According to RPBE//rev-vdW-DF2, AlH(CH3)2Cl* → AlH(CH3)2* + Cl* on Al/Cu-terminated θ-CuAl2(101) (remark: this method puts whole depositions too far uphill; a bond is so stretched that an adsorbate may be little more than its pieces) has a reaction energy at infinite separation of the adsorbed species of 0.02 eV.